We ran r2SCAN+rVV10 on the etch step (*Ge)2(*SiCl)SiCl + HCl(g) → (*Ge)2SiCl2 + *SiHCl (HCl breaking the Si-Si dimer bond; Ge in place of two of the site's Si neighbours) on Si(100)-(2×1) passivated with one Cl per dimer atom (two per dimer) (1.18 nm² cell) (remark: not checked against measurements) and found that its E_ads before reaction (negative = bound) is -0.15 eV and its reaction energy ΔEr from the isolated reactants to the product is -0.13 eV. When the reaction O-SiH2(NEt2)* + H → O-SiH2(NEtCHMe)* + H2 (hydrogen abstraction by a radical; following O-H* + SiH2(NEt2)2 → O-SiH2(NEt2)* + HNEt2; the grafted Si is bonded to one O of the surface) on hydroxylated α-cristobalite SiO2(101) (single silanols, 4.9 OH/nm²) (1.63 nm² cell) is calculated with RPBE//r2SCAN+rVV10 (remark: not checked against measurements; no other adsorption site was searched), the adsorption energy E_ads of the reactant (negative = exothermic) is 0.10 eV.